Computed values

the reaction Ru(acac)2(CO)2* → Ru(acac)(CO)2* + acac* on Ru(10-15) precovered with 1.2 acac per nm² (1.69 nm² cell, acac: acetylacetonate) was studied in rev-vdW-DF2 (remark: this method missed its lab check on clean surfaces' barriers; DFT didn't follow the whole path), where its activation energy (Ea) relative to the adsorbed reactant state equals 0.65 eV and its ETS − E(gas-phase reactant) equals -2.33 eV.
Within optB88-vdW//rev-vdW-DF2, the reaction Pt(CH3)2(CO)2* → Pt(CH3)(CO)2* + CH3* on Si-terminated PtSi(011) (axes b < a < c) precovered with 15.8 Si per nm² (1.58 nm² surface supercell) (remark: the same calculation in rev-vdW-DF2 missed its lab check on clean surfaces' barriers; the surface itself rearranges; the barrier may be too high, as the path starts above the reactants' lowest state; the search may have missed a lower arrangement of the layer) is found to have an activation energy (Ea) relative to the adsorbed reactant state of 0.68 eV.